Computed values

compound	space group	case	theory	remark	result
trigonal Al2InPSb2	No. 156	-	DFT-LDA	-	density of states within about 0.2 eV of the Fermi energy 0.047 states/eV per atom
tetragonal PdHf5	No. 123	-	GGA-PBEsol	without LO-TO splitting	maximum zone-center phonon frequency (no LO-TO splitting) 145 cm-1
InAl4Sb2P3	Cm	-	HSE	-	electron band mass 0.34 m₀
Zr2RuZn	P4/mmm	-	r²SCAN	-	density of states within about 0.2 eV of the Fermi energy 0.399 states/eV per atom
orthorhombic YBO2S	No. 36	-	SevenNet-l3i5 (machine-learned potential)	-	V/N 18.9 Å3/atom
γ-CuTi	No. 129	+4.5% shear strain between [100] and [001]	EAM (force field)	-	total energy per atom referenced to zero strain 6.868 meV atom⁻¹; shear stress 3.311 GPa
orthorhombic CrNb5	No. 65	at 10 GPa	r²SCAN	without LO-TO splitting	maximum zone-center phonon frequency (no LO-TO splitting) 263 cm-1
monoclinic Au3AgC4N4S4	No. 6	-	GGA-PBEsol	doubtful: the cell and its end members may not have kept one structure	enthalpy of mixing ΔH_mix from the Pnnm end members AgCNS and AuCNS 5.931 meV atom⁻¹
CdGa4P4Se	R3m	+1.8% shear strain between [1-100] and [11-20]	HSE	-	calculated band-gap energy 2.03 eV
monoclinic CsHTe	No. 11	-	GGA-PBEsol	without LO-TO splitting	maximum zone-center phonon frequency (no LO-TO splitting) 2001 cm-1
VCu3	Pm-3m	-	SevenNet-l3i5 (machine-learned potential)	-	isotropic shear modulus μ (Hill approximation) 56.27 GPa; E_Hill 151.2 GPa; elastic constant C11 200.5 GPa; elastic constant C12 140.8 GPa; elastic constant C44 85.87 GPa; Poisson's ratio (Voigt–Reuss–Hill average) 0.343
monoclinic In3AsS3	No. 8	+3% uniaxial strain along [001]	r2SCAN+D4	-	V/N 28.1 Å3/atom
monoclinic Pb9Te2Se	No. 12	-	BEEF-vdW	-	density of states within about 0.4 eV of the Fermi energy 0.549 states/eV per atom
Ca2ZnO3	Pnma	-	r2SCAN+D3(BJ)-ATM	-	ΔHf -2.69 eV/atom
tetragonal SnZn2SrSi	No. 107	-	WC	-	density of states within about 0.2 eV of the Fermi energy 0.241 states/eV per atom
tetragonal Al4Ru2Ti3Sc3	No. 139	-	HSE	-	density of states within about 0.4 eV of the Fermi energy 0.530 states/eV per atom; max. Γ phonon freq. (computed cell) 367.8 cm-1; enthalpy of mixing ΔH_mix from the P4/mmm end members Sc3RuAl2 and Ti3RuAl2 37.59 meV atom⁻¹
monoclinic Ba2CN2I2	No. 12	-	r²SCAN	-	V/N 30.1 Å3/atom
TiZr2S2Se4	C2/m	+2.25% biaxial strain in the (010) plane	r2SCAN+D3(BJ)	without LO-TO splitting	maximum zone-center phonon frequency (no LO-TO splitting) 316 cm-1
rhombohedral Ba2TlRbBr6	No. 146	-	PET-OMat-S (machine-learned potential)	-	elastic constant C44 5.47 GPa; Poisson's ratio (Voigt–Reuss–Hill average) 0.363; longitudinal wave speed cL in a polycrystal 2.268 km/s; polycrystalline transverse sound velocity 1.051 km/s; ΘD (elastic) 98.55 K
trigonal NiSrTeO6	No. 149	+3.6% biaxial strain in the (0001) plane	GGA-PBEsol	without LO-TO splitting	maximum zone-center phonon frequency (no LO-TO splitting) 653 cm-1
orthorhombic iridium diboride (IrB2)	No. 59	-	MS-B86bl	-	ΔHf -0.06 eV/atom
tetragonal Cu2V3	No. 139	at 4 GPa	GGA-PBEsol	-	lowest zone-centre optic mode frequency (negative when imaginary) 155.9 cm-1
2H-tungsten telluride	-	+0.8% uniaxial strain along [0001]	vdW-DF-cx	-	V/N 25.3 Å3/atom
ZrNbWPd	Immm	+1% uniaxial strain along [010]	HSEsol	-	calculated band-gap energy 0.00 eV